DFT results

r²SCAN on r²SCAN+rVV10 geometries run on amorphous SiO2 surface with OH at an areal density of 4.1 nm⁻², C atom (in a molecule with no bond to the surface; bonded to H, N and 2 C; one of 2 alike) of intact adsorbed SiH3(NiPr2), coverage 0.69 per nm² (remark: one small patch, and a learned potential made the glass; the surface is metastable, as it has a lower form; at best metastable, as a reacted form is lower) finished: Bader atomic charge q(C) in the electronic ground state = 0.33 e, final-state Bader charge of C, including the core-hole charge = -0.72 e, Bader electron gain ΔN of the adsorbate in response to core ionization (overestimates the transferred charge) = 0.05, initial-state C 1s CLS range over like atoms (max − min) = 0.29 eV
RPBE//rev-vdW-DF2 run on decomposition of surface-bound BHOC(CH3)(CHC(CH3)(O)) to adsorbed acetylacetonate and adsorbed BH on molybdenum (321), acac: acetylacetonate finished: reaction barrier measured from the adsorbed reactant = 0.42 eV
RPBE//rev-vdW-DF2 run on ε-HfH2 (remark: not checked against measurements) finished: ΔHf = -0.37 eV/atom [observed: formation enthalpy -132 kJ/mol, or -0.456 eV/atom]
ωB97M-V/SMD//B3LYP-D4 with no outer waters run on water-solvated [Si(H3SiO4)(OH)3] complex, tetrahedral, singlet, ligand bound by 1 O, protonated at O ×3; ligand, in any protonation state: silicate finished: highest occupied molecular orbital (HOMO) energy = -11.581 eV, energy of the lowest unoccupied molecular orbital (which may be diffuse) = 0.480 eV, ΔG_solv (implicit solvent) = -107.7 kJ mol⁻¹, dipole moment μ = 4.93 D
ωB97M-V/SMD//B3LYP-D4 run on Si–Si backbond rupture by F⁻ in an aqueous medium at a Si(100) site modeled as Si(OH)2-Si on an edge of a Si10 cage with H termination, 3 further explicit waters, etchant at 1 mol/L, associative path (remark: this method missed its lab check) finished: ΔE_elec of the reactant complex vs. separated reactants = -62.0 kJ mol⁻¹, electronic energy of the first transition state (Si-F bond formation) relative to the separated reactants = -41.9 kJ mol⁻¹, first-intermediate (adduct) electronic energy relative to the free reactants = -60.3 kJ mol⁻¹, electronic energy change from the separated reactants to the second transition state, in which the Si–Si bond is cleaved = -47.9 kJ mol⁻¹, electronic energy of the bond-cleaved second intermediate (new substituent at the center) measured from the reactants at infinite separation = -64.5 kJ mol⁻¹, electronic energy of TS3 (H transfer) relative to the separated reactants = -41.2 kJ mol⁻¹
ωB97M-V/SMD//B3LYP-D4 run on aqueous cleavage of the Si-F bond of Si(OSiH3)2(OH)-F (a cluster model of fluorinated SiO2) by water, 3 further explicit waters, in pure water, associative path (remark: this method missed its lab check) finished: electronic energy of the post-reaction complex with respect to the separated reactants = -18.0 kJ mol⁻¹
r²SCAN-D4//ωB97X-D3(BJ) run on gas-phase DI channel e⁻ + SiF3(O2CH) → 2e⁻ + SiF2(O2CH)⁺ + F (remark: not checked against measurements) finished: thermodynamic threshold energy at 0 K = 14.00 eV
CCSD(T)//ωB97X-D3(BJ) run on gas-phase DI channel e⁻ + FeCl2(CO) → 2e⁻ + FeCl(CO)⁺ + Cl (remark: not checked against measurements) finished: thermodynamic threshold energy at 0 K = 11.74 eV
LDA + Landauer transport run on Co at the Σ7 (321) symmetric tilt boundary with a [-111] tilt axis in fcc rhodium, substituting for Rh, 1.23 solute atoms per nm² (remark: the same calculation in r2SCAN missed its lab check on pure metals' clean boundaries; what a magnetic solute adds depends strongly on the functional; may not be converged) finished: solute contribution to the specific grain boundary resistance = -0.002 fΩ m², area-specific resistance = 0.503 fΩ m², average reflection probability R = 53.6 %, conductance per area from the Landauer formula = 1.066 ×10¹⁵ S/m²
HSE06 on r²SCAN geometries run on amorphous phase of In-Ga-Zn-O with 2:1:1 cation stoichiometry, O atom (bonded to 3 In and 1 Zn; 2.96 Å from the defect) at interstitial H (charge -1; as H on metal; nearest metals Ga at 1.9 Å, In at 2.0 Å, Zn at 2.5 Å, In at 3.0 Å and In at 3.1 Å) (remark: such values missed their lab check; a learned potential made the glass; usually not the lowest form at this charge) finished: electric quadrupole coupling constant C_Q of the O-17 nucleus = 1.93 MHz
scalar-relativistic PBE0 run on pair of neutral C and Hg atoms in vacuum, lowest electronic state found, relative to the separate atoms (remark: not checked against measurements) finished: V(r = 0.2 Å) = 7570.7 eV, V(r = 0.25 Å) = 4686.4 eV, V(r = 0.3 Å) = 3073.2 eV, V(r = 0.35 Å) = 2077.2 eV, V(r = 0.4 Å) = 1450.0 eV, V(r = 0.45 Å) = 1045.0 eV
rev-vdW-DF2 run on AlPd2 (Pnma) finished: maximum phonon frequency without LO-TO splitting = 312 1/cm, zero-point energy = 0.032 eV/atom, phonon entropy at 298 K per mole of formula units = 98.9 J/(mol K)